Calculated properties

Q: What does HSE06 give for tin incorporated on the germanium sublattice (next to 2 Ge, 2 Ni and 4 Pd) in monoclinic Pd₃NiGe₄ (space group Pm) (1/16 substitution) (remark: doubtful: it includes the strain energy of another functional's geometry)?
A: The substitutional energy is 0.08 eV.

Q: What does SG4 give for indium incorporated on the cadmium sublattice in orthorhombic Ca₂CdBi₂ (space group Cmc2₁) (1/6 substitution) (remark: doubtful: it includes the strain energy of another functional's geometry)?
A: The substitutional energy is 0.44 eV.

Q: What does LDA give for tungsten incorporated on the molybdenum sublattice (site 1 of 2) in triclinic LiAlMo₂O₈ (space group P1̄) (1/8 substitution) (remark: doubtful: it includes the strain energy of another functional's geometry)?
A: The substitutional energy is -0.62 eV.

Q: What does HSE06+D3(BJ) give for copper incorporated on the tellurium sublattice in h-GaTe (1/16 substitution)?
A: The substitutional energy is 3.19 eV.

Task: estimate the MACE-MPA-0 (machine-learned potential) result for arsenic incorporated on the sulfur sublattice (site 3 of 4) in orthorhombic W₂MoVS₈ (space group Imm2) (1/16 substitution) (remark: doubtful: it includes the strain energy of another functional's geometry).
Answer: substitutional energy 1.62 eV

Task: estimate the PBEsol result for bismuth incorporated on the zirconium sublattice in orthorhombic BaZrO₃ (space group Imma) (1/8 substitution).
Answer: substitutional energy 8.08 eV

Task: estimate the SevenNet-0 (machine-learned potential) result for sodium incorporated on the zinc sublattice in kesterite-type Cu₂ZnSnS₄ (1/4 substitution).
Answer: substitutional energy 0.09 eV

Q: What does HSE06 give for In substituting for Si in SrNiSi2 (space group R-3m) (1 in 16)?
A: The substitutional energy is 1.04 eV.

Q: What does PBEsol give for gallium incorporated on the silicon sublattice in orthorhombic ordered TaNiGe₀.₅Si₀.₅ (space group Pmc2₁) (1/4 substitution)?
A: The substitutional energy is 1.15 eV.

Task: estimate the PET-MAD-S 1.6 (machine-learned potential) result for tin incorporated on the copper sublattice in orthorhombic Ba₂CuO₃ (space group Immm) (1/5 substitution).
Answer: substitutional energy -0.22 eV

Q: What does r2SCAN give for gallium incorporated on the zinc sublattice in orthorhombic Y₃ZnN (space group Pnma) (1/8 substitution)?
A: The substitutional energy is -0.68 eV.

Q: What does HSE06 give for yttrium incorporated on the strontium sublattice in tetragonal ordered SrPd₂In₁.₅Ga₀.₅ (space group P4̄m2) (1/8 substitution) (remark: doubtful: it includes the strain energy of another functional's geometry)?
A: The substitutional energy is 0.00 eV.

Q: What does PBEsol give for Bi substituting for Sb (4-fold site) in Sr2PdCu4Sb3 (space group C222) (1 in 9)?
A: The substitutional energy is 0.54 eV.

Task: estimate the HSE06 result for rhodium incorporated on the iridium sublattice in α-Li₂IrO₃ (space group C2/m) (1/6 substitution) (remark: doubtful: it includes the strain energy of another functional's geometry).
Answer: substitutional energy -0.22 eV

Q: What does LDA give for Hg substituting for Al (site 1 of 4) in Al (space group P31m) (1 in 54) (remark: doubtful: it includes the strain energy of another functional's geometry)?
A: The substitutional energy is 0.27 eV.

Task: estimate the r2SCAN result for tantalum incorporated on the zirconium sublattice in monoclinic YZr₂Zn₉ (space group C2/m) (1/6 substitution).
Answer: substitutional energy 0.88 eV